Computed values

Compound  Symmetry  System  Method  Remark  Result
silicon (100)-(2×1) surface with one OH group and one hydrogen atom per dimer and the groups lined up on one side of the row  -  band of the Mo-Cl stretch of Cl bonded to Mo (mixed with the skeletal bend at Mo bonded to Cl and three O; one mode per cell) at the reacting site before the step O-H* + O-MoO2Cl* → (O)2MoO2* + HCl (earlier: MoO2Cl2 binds at O-H and loses Cl as HCl), cell area 1.2 nm²  rev-vdW-DF2  -  harmonic vibrational frequency 437 1/cm
bare Ir(111)  -  gain peak (mostly the rock of CH3 bonded to N; the higher in wavenumber of 2 such) in the infrared difference spectrum (after less before, reacting groups only, field normal to the surface, 20 cm-1 line width) of the step Hf(NMe2)4 → Hf(NMe2)3* + NMe2*, 1.0 nm² cell  r2SCAN+rVV10  such values missed their lab check in r2SCAN+rVV10; the product may have lower forms  harmonic vibrational frequency 1269 1/cm
Q³ α-cristobalite SiO$_{2}$(101) surface (4.9 SiOH nm⁻²)  -  gain peak (mostly the Si-O stretch of O bonded to Si and Zn) in the infrared difference spectrum (after less before, reacting groups only, field normal to the surface, 20 cm-1 line width) of the step Zn-O-H* + Hf(NMe2)4 → Zn-O-Hf(NMe2)3* + HNMe2 (earlier: ZnMe2 binds at O-H and loses Me as CH4, then H2O replaces the grafted group's Me with OH, releasing CH4), cell area 1.6 nm²  r2SCAN+rVV10  such values missed their lab check in r2SCAN+rVV10; the product may have lower forms  harmonic vibrational frequency 1093 1/cm
Rh(111) (clean)  -  band of the antisymmetric Ru-C stretch of CH bonded to two C and Ru (mixed with the skeletal bend at CH bonded to two C and Ru; 2 modes per cell) at the reacting site after the step RuCp2 → Ru(C5H5)* + C5H5*, cell area 1.0 nm²  rev-vdW-DF2  such values missed their lab check in r2SCAN+rVV10; the product may have lower forms  intensity-weighted band center in the harmonic approximation 319 1/cm
hydroxylated α-Al$_{2}$O$_{3}$(0001) with a bridging OH density of 15.3 nm⁻²  -  band of the skeletal bend at C bonded to O and Ru (mixed with the skeletal bend at Ru bonded to six C and O; the 2nd highest in wavenumber of 3 such; 2 modes per cell) at the reacting site after the step Ru(dmbd)(CO)3 → Ru(dmbd)(CO)2* + CO (dmbd = 2,3-dimethylbutadiene), cell area 1.4 nm²  DFT (PBEsol)  such values missed their lab check in r2SCAN+rVV10; the product may have lower forms; less sure, as it couples to atoms that were held  intensity-weighted band center in the harmonic approximation 512 1/cm
ferroelectric orthorhombic hafnium oxide  -  O vacancy defect complexed with H at an interstitial site, charge -1, at a 4-fold site of O, C1 symmetry, local vibrational mode: the 3rd highest of 3  PBEsol at r2SCAN's lattice  -  harmonic frequency 961 1/cm
OH/NH-terminated β-Si$_{3}$N$_{4}$(0001) (6.0 OH nm⁻², 6.0 NH nm⁻²)  -  band of the bend of NH bonded to two Si (mixed with the antisymmetric Si-N stretch of NH bonded to two Si; one mode per cell) at the reacting site after the step O-H* + Hf(NMe2)4 → O-Hf(NMe2)3* + HNMe2, cell area 1.5 nm²  r2SCAN+rVV10  such values missed their lab check in r2SCAN+rVV10; the product may have lower forms  harmonic vibrational frequency 1170 1/cm; harmonic frequency with H replaced by D 1030 1/cm
bare Mo(110)  -  band of the antisymmetric deformation of CH3 bonded to C (4 modes per cell) at the reacting site after the step Ru(dmbd)(CO)3 → Ru(dmbd)(CO)2* + CO* (dmbd = 2,3-dimethylbutadiene), 1.1 nm² cell  rev-vdW-DF2  such values missed their lab check in r2SCAN+rVV10; the product may have lower forms  intensity-weighted band center in the harmonic approximation 1433 1/cm
zinc-blende SiGe  F-43m  B on Si's site next to Sb on Si's site, an ordered alloy, charge 0, Cs symmetry, local vibrational mode: the highest of 3  DFT (r2SCAN)  -  harmonic frequency 562 1/cm; harmonic vibrational frequency (64-site supercell, single k-point) 562 1/cm; harmonic local-mode frequency with boron-10 substituted for the defect's boron-11 atom 587 1/cm
wurtzite aluminum nitride  -  B atom occupying an Al lattice site complexed with a Sc atom occupying an Al lattice site, charge +1, Cs symmetry, local vibrational mode: the highest of 2, mainly a stretch of N-B  HSE06 at r2SCAN's lattice  -  harmonic frequency 1065 1/cm
zincblende indium phosphide  -  P self-interstitial, charge -1, C2 symmetry, local vibrational mode: the highest of 4 found about its light atoms, mainly a stretch of P-P  PBEsol at r2SCAN's lattice  may depend on the cell's size and k-points  harmonic frequency 453 1/cm
(2×1)-reconstructed Ge(100) surface with each dimer atom capped by a single H  -  band of the N-C stretch of CH3 bonded to N (mixed with the C-C stretch of CH3 bonded to C; the lower in wavenumber of 2 such; 3 modes per cell) at the reacting site after the step Ge-H* + Hf(NEtMe)4 → Ge-Hf(NEtMe)3* + HNEtMe, cell area 1.3 nm²  r2SCAN+rVV10  the product may have lower forms  intensity-weighted band center in the harmonic approximation 1016 1/cm
cubic scandium oxide  -  N atom occupying an O lattice site complexed with a Sc vacancy defect, charge +4, C1 symmetry, local vibrational mode: the 3rd highest of 5 found about its light atoms, mostly of atoms other than the defect's N  RPBE at r2SCAN's lattice  its lab check passed, but had no case like this  harmonic frequency 1033 1/cm
bixbyite yttrium oxide  -  Al atom occupying an Y lattice site complexed with an O vacancy defect, charge +2, C1 symmetry, local vibrational mode: the 2nd highest of 3, mostly of atoms other than the defect's Al  PBEsol at r2SCAN's lattice  its lab check passed, but had no case like this; the structure may be metastable in r2SCAN; may lie within the host's longitudinal optical band  harmonic frequency 624 1/cm
3C-silicon carbide  F$\bar{4}$3m  N at an interstitial site, 3C polytype, charge 0, C2v symmetry, local vibrational mode: the 3rd highest of 4  HSE06 at r2SCAN's lattice  -  harmonic frequency 1039 1/cm
W(110) (clean)  -  gain peak (mostly the antisymmetric C-H stretch of CH3 bonded to Si) in the infrared difference spectrum (after less before, reacting groups only, field normal to the surface, 20 cm-1 line width) of the step SiMe3(NMe2) → SiMe3* + NMe2*, cell area 1.1 nm²  r2SCAN+rVV10  such values missed their lab check in r2SCAN+rVV10; the product may have lower forms  harmonic vibrational frequency 3082 1/cm
wurtzite GaN  P63mc  As on N's site next to Be on Ga's site, charge +1, Cs symmetry, local vibrational mode: the 7th highest of 7, in a phonon gap  DFT (r2SCAN)  its lab check passed, but had no case like this; the structure may be metastable in r2SCAN; the structure changed as it relaxed  harmonic frequency 383 1/cm; harmonic LVM frequency for ¹⁵N instead of ¹⁴N at one nitrogen located 1.71 Å from the defect beryllium 379 1/cm
otherwise clean Si0.75Ge0.25(001)-2×1  -  band of the bend of SiH bonded to three Si (2 modes per cell) at the reacting site before the step Cl* + H* → HCl(g) (at the two atoms of one dimer (Si-Cl and Si-H)), cell area 2.4 nm²  DFT (PBEsol)  -  intensity-weighted band center in the harmonic approximation 588 1/cm
2H-tungsten diselenide  P6$_{3}$/mmc  Mo atom occupying a W lattice site complexed with a P atom occupying a Se lattice site, 2H polytype, at the measured lattice, charge 0, Cs symmetry, local vibrational mode: the 3rd highest of 3, mainly a stretch of W-P  RPBE  -  harmonic frequency 342 1/cm
rutile germanium dioxide  -  N atom occupying an O lattice site complexed with H at an interstitial site, charge +1, Cs symmetry, local vibrational mode: the 3rd highest of 3, a bend or wag of H across its bond to O  RPBE at r2SCAN's lattice  -  harmonic frequency 940 1/cm
amorphous InGaZnO4 with 6.9 OH per nm²  -  band of the O-H stretch of hydrogen-bonded OH bonded to Ga and In (the lower in wavenumber of 2 such; one mode per cell) at the reacting site before the step O-SiH2(NEt2)* + H2O → O-SiH2(OH)* + HNEt2 (earlier: SiH2(NEt2)2 binds at O-H and loses NEt2 as HNEt2), 1.2 nm² cell  DFT (PBEsol)  such values missed their lab check in r2SCAN+rVV10; one small patch, and a learned potential made the glass  harmonic vibrational frequency 2989 1/cm
cubic diamond (carbon)  -  substitutional O complexed with substitutional Sn, charge -2, C1 but nearly Cs symmetry, local vibrational mode: the only one found about its light atoms, mainly a stretch of C-O  DFT (r2SCAN)  -  harmonic frequency 1684 1/cm; harmonic LVM frequency with the defect's ¹⁶O replaced by ¹⁸O 1639 1/cm; harmonic LVM frequency ω with ¹³C instead of ¹²C at one C neighbor 1.26 Å from the defect O atom 1654 1/cm
GaAs(110), with one OH on each top Ga and one H on each top As  -  band of the bend of OH bonded to Ga (5 modes per cell) at the reacting site before the step O-H* + MoO2Cl2 → O-MoO2Cl* + HCl, 1.4 nm² cell  DFT (PBEsol)  -  intensity-weighted band center in the harmonic approximation 842 1/cm
bare TiN(100)  -  band of the antisymmetric Si-C stretch of CH3 bonded to Si (mixed with the rock of CH3 bonded to Si; the lower in wavenumber of 2 such; 2 modes per cell) at the reacting site after the step SiMe3Cl → SiMe3* + Cl*, 1.2 nm² cell  rev-vdW-DF2  such values missed their lab check in r2SCAN+rVV10; the product may have lower forms  intensity-weighted band center in the harmonic approximation 651 1/cm